At the rev-vdW-DF2 level, CO adsorbed on the Rh(111) surface precovered with 11.9 × 10^14 O atoms/cm² (slab area 1.01 × 10⁻¹⁴ cm² per cell) shows a shortest adsorbate-to-substrate C–Rh bond distance of 1.86 Å and a r(C–O) within the adsorbate of 1.15 Å.